[HSEsol] scandium gallium oxide (Sc₃GaO₆) (R3) (remark: doubtful: it includes the strain energy of another functional's geometry): ΔH_mix relative to Ga₂O₃ (R3̄) and Sc₂O₃ (R3̄) = 15.88 meV/atom